formula  symmetry  system  observed  functional  remark  result
Na3B2Cl9  P-1  -  -  r2SCAN+rVV10  -  magnetic moment 0.00 Bohr magnetons per atom
MnYbB4  P6/mmm, hexagonal  -  -  r2SCAN meta-GGA  -  formation energy per atom -0.45 eV per atom
bismuth pentafluoride  C2/c, monoclinic  -  -  r2SCAN+D4  -  calculated band gap E_g 2.84 eV
TaLaBa2O6  C2/m, monoclinic  -  -  r2SCANh  -  calculated minimum direct band gap 5.07 eV; mass per unit volume 7.12 g/cc; E_hull (compound itself excluded from the hull) -31 meV/atom
AuCs3Se  R3c, rhombohedral  -  -  HSE06 hybrid DFT  -  calculated band gap E_g 2.34 eV
CuMn3C  Pm-3m, cubic  -  -  r2SCAN meta-GGA  -  formation energy per atom -0.02 eV per atom
RuVB2O6  R-3, rhombohedral  start: HSE06  -  G0W0@HSE06  -  QP energy gap E_g from HSE06-based G0W0 2.67 eV; spin-conserving E_g^dir (G0W0/HSE06) 2.75 eV; spin splitting of the conduction band edge (HSE06+G0W0) 1.41 eV; VBM exchange splitting ΔE_ex (G₀W₀/HSE06) 0.51 eV
Fe4Ni3Li4O11  Imm2, orthorhombic  -  -  r2SCAN+U  -  calculated minimum direct band gap 1.45 eV
VAgF7  Cccm, orthorhombic  -  -  r2SCAN+U  -  maximum local magnetic moment 0.40 μB; μ_0M_s 0.00 T; E(lowest non-FM order) − E(FM) -41 meV per magnetic atom
CrMn3O8  P1, triclinic  -  -  r2SCAN meta-GGA  the magnetic order is undecided  maximum local magnetic moment 2.54 μB; μ_0M_s 0.00 T; E(lowest non-FM order) − E(FM) -25 meV per magnetic atom
Hg2CuCs2O4  P2/m, monoclinic  -  -  r2SCAN+rVV10  -  maximum local magnetic moment 0.59 μB; μ_0M_s 0.00 T; E(lowest non-FM order) − E(FM) -26.4 meV per magnetic atom
Ir3FeGd2Si4  P-4m2, tetragonal  -  -  r2SCAN meta-GGA  -  maximum local magnetic moment 7.09 μB; μ_0M_s 0.00 T; absolute spin polarisation at the Fermi level 0.0 %; E(lowest non-FM order) − E(FM) -15 meV per magnetic atom
HgBiO2Cl  Pnma, orthorhombic  -  -  r2SCAN+rVV10  -  formation energy per atom -1.02 eV per atom
Mn4HgTe4  I4/mmm, tetragonal  -  -  r2SCAN meta-GGA  -  formation energy per atom -0.52 eV per atom
cesium nitrite  Cm, monoclinic  -  -  r2SCAN+rVV10  -  shear modulus of elasticity 3 GPa; tensile modulus 8 GPa
Sn2GeO6  P4_2/mnm, tetragonal  -  -  GGA-PBE  -  bulk modulus B_0 181 GPa
AgGaCl4  P-1  -  -  HSE06 hybrid DFT  -  calculated minimum direct band gap 4.72 eV
GaNb4Ti5  R-3m, rhombohedral  -  -  GGA-PBE  -  formation energy per atom -0.04 eV per atom
chalcopyrite lithium indium diselenide  -  -  -  r2SCANh  -  magnetic moment 0.00 Bohr magnetons per atom
LaCuO4B  P-6, hexagonal  -  -  r2SCAN meta-GGA  -  formation energy per atom -2.49 eV per atom
Ti3Mn2  I4/mmm  -  -  r2SCAN meta-GGA  -  calculated band gap E_g 0.00 eV
Cs4Au2CNCl  R3m, rhombohedral  -  -  r2SCAN+rVV10  -  mean atomic volume 32.4 Å3/atom
Na5Cu4O9  C2/m  -  -  r2SCAN meta-GGA  -  mean atomic volume 11.5 Å3/atom
Ag2CsI3  Cmcm, orthorhombic  -  -  r2SCAN+rVV10  -  shear modulus of elasticity 6 GPa; tensile modulus 15 GPa
Cs4SrBi2  P42/mcm  -  -  HSE06 hybrid DFT  -  calculated minimum direct band gap 0.63 eV
YPbCl5  P2_1/c, monoclinic  -  -  r2SCAN+rVV10  -  calculated band gap E_g 4.51 eV
MgZr5V4F30  R-3  -  -  r2SCAN+U  -  shear modulus of elasticity 19.3 GPa; tensile modulus 30.9 GPa
GaNaSe2S2  P1, triclinic  -  -  DD-r2SCANH with spin-orbit coupling  -  difference between the lowest direct and fundamental band gaps (E_dir − E_g) in DD-r2SCANH 0.21 eV
Rb3Ta3O12B2  P-62m, hexagonal  -  -  GGA-PBE  -  mass per unit volume 6.13 g/cc; E_coh 6.44 eV per atom
potassium hexafluoroyttrate  Fm-3m, cubic  -  -  HSE06 hybrid DFT  -  mean atomic volume 20.3 Å3/atom
HfSnF8  C2/c  -  -  r2SCAN+rVV10  -  mean atomic volume 12.8 Å3/atom
indium monotelluride  Fm-3m, cubic  -  InTe (I4/mcm): formation enthalpy = -17.2 kcal/mol (298 K)  r2SCAN+rVV10  -  formation energy per atom -0.39 eV per atom